Calculated properties

Q: What does r²SCAN give for K3FeTe2O9 (P63/mmc)?
A: The density is 4.80 g cm⁻³, the E_hull (compound itself excluded from the hull) is 7 meV atom⁻¹ and the cohesion energy is 4.00 eV/atom.

Task: estimate the r²SCAN+U result for Co2(AsO4)Cl (I41/amd).
Answer: net spin moment 0.00 μB per atom

Q: What does PBE linear response, Monte Carlo give for LiMn₂Ge (No. 63) (transition: Néel)?
A: The T_N (linear response) is 691 K.

Q: What does r²SCAN+U give for LaFeIrO6 (P21/m)?
A: The atomic volume is 13.0 Å^3/atom.

Task: estimate the r²SCAN+U result for K₂NaVF₆ (No. 225).
Answer: atomic volume 14.3 Å^3/atom

Task: estimate the r²SCAN+U result for LiTi₂O₄ (No. 74).
Answer: calculated minimum direct energy gap 0.52 eV

Task: estimate the the learned potential PET-MAD (at r²SCAN's structures) result for Zr₃Pt₃Sb₄ (No. 220).
Answer: formation energy predicted by a machine-learning potential -0.902 eV/atom, energy above the mixture or the other candidate (machine-learning potential) 19 meV atom⁻¹ and pressure predicted by a machine-learning interatomic potential for the DFT-relaxed cell -0.3 GPa

Task: estimate the GGA-PBE result for Ni₂Pd₅Pt₅Si₆ (No. 38).
Answer: bulk modulus 191 GPa